Calculations on Al5AsTe3Se (Imm2) with PET-OMAD-S (machine-learned potential) (remark: doubtful: the cell and its end members may not have kept one structure) yield a ΔE_mix vs. Immm Al5AsSe4 and Immm Al5AsTe4 of 10.85 meV per atom.